When the neutral fluorine vacancy (5-fold site) in CuRb2F5 (P4/mmm, no. 123) (calculated in a cell of 32 atoms) is calculated with HSE06 hybrid DFT, the calculated gap between the highest occupied and lowest unoccupied levels is 1.792 eV, the net spin magnetic moment per cell is 1 μ_B and the max. atomic spin moment ms is 1.183 μ_B.

When neutral vanadium on the tungsten site (site 1 of 2) in VMoW2Te8 (P3m1, no. 156) (calculated in a cell of 36 atoms) is calculated with HSE06 hybrid DFT (remark: doubtful: the moment doesn't fit the electron count, so bands are partly filled on this k-mesh), the calculated gap between the highest occupied and lowest unoccupied levels is 0.000 eV, the net spin magnetic moment per cell is 3.5 μ_B and the max. atomic spin moment ms is 1.460 μ_B.

We ran r2SCAN meta-GGA on Ga11AlIn4As12Sb4 (P3m1, no. 156) and found that its calculated gap between the highest occupied and lowest unoccupied levels is 0.000 eV.

We ran HSE06 hybrid DFT on an arsenic substitutional on selenium (next to 4 Zn) in Zn2Cd2SSe3 (P3m1, no. 156) (sublattice concentration 1/12) and found that its calculated gap between the highest occupied and lowest unoccupied levels is 0.000 eV.

When Al2MoWN4 (P3m1, no. 156) is calculated with HSE06 hybrid DFT, the calculated gap between the highest occupied and lowest unoccupied levels is 0.020 eV.

When a hydrogen substitutional on oxygen (site 3 of 4) in monocalcium aluminate (CaAl2O4) (P21/m, no. 11) (6.25% H substitution) is calculated with HSE06 hybrid DFT (remark: doubtful), the calculated gap between the highest occupied and lowest unoccupied levels is 1.382 eV.

We ran vdW-DF2 on neutral lead on the selenium site (site 1 of 4) in SnPb6Se7 (C2/m, no. 12) (calculated in a cell of 42 atoms) and found that its calculated gap between the highest occupied and lowest unoccupied levels is 0.000 eV.

We ran HSE06 hybrid DFT on a thallium substitutional on cadmium (site 3 of 5) in ZnCd5S5Te (P3m1, no. 156) (sublattice concentration 1/20) and found that its calculated gap between the highest occupied and lowest unoccupied levels is 0.000 eV.

We ran DFT-LDA on a gold substitutional on germanium in chalcopyrite zinc germanium arsenide (I-42d, no. 122) (sublattice concentration 1/8) and found that its calculated gap between the highest occupied and lowest unoccupied levels is 0.000 eV.

When a bismuth substitutional on mercury in stannite-type SnHgCu2Te4 (sublattice concentration 1/4) is calculated with GAM, the calculated gap between the highest occupied and lowest unoccupied levels is 0.000 eV.

We ran DD-RSH-CAM on a titanium substitutional on molybdenum (site 1 of 2) in beta-magnesium molybdate (C2/m, no. 12) (sublattice concentration 1/4) and found that its calculated gap between the highest occupied and lowest unoccupied levels is 5.495 eV, its net spin magnetic moment per cell is 2 μ_B and its max. atomic spin moment ms is 0.840 μ_B.

We ran HSE06 hybrid DFT on K3DyV2O8 (P-3m1) (remark: not the ground state) and found that its calculated gap between the highest occupied and lowest unoccupied levels is 4.552 eV and its max. atomic spin moment ms is 4.910 μ_B.

When As substituting for Sn in K2CdSn (Cmcm) (1 in 8) is calculated with DFT (PBEsol), the calculated gap between the highest occupied and lowest unoccupied levels is 0.000 eV.

We ran HSE06 hybrid DFT on a tin substitutional on gallium (site 1 of 3) in AlGaAs2 (P3m1, no. 156) (sublattice concentration 1/12) and found that its calculated gap between the highest occupied and lowest unoccupied levels is 0.000 eV.

We ran DD-r2SCANH on the neutral silicon vacancy in calcium fluorosilicate (CaSiF6) (R-3, no. 148) (calculated in a cell of 32 atoms) and found that its calculated gap between the highest occupied and lowest unoccupied levels is 6.680 eV, its net spin magnetic moment per cell is 4 μ_B and its max. atomic spin moment ms is 0.675 μ_B.

We ran r2SCAN meta-GGA on an arsenic substitutional on silicon in naquite (iron monosilicide) (sublattice concentration 1/16) (remark: doubtful: the moment doesn't fit the electron count, so bands are partly filled on this k-mesh) and found that its calculated gap between the highest occupied and lowest unoccupied levels is 0.000 eV.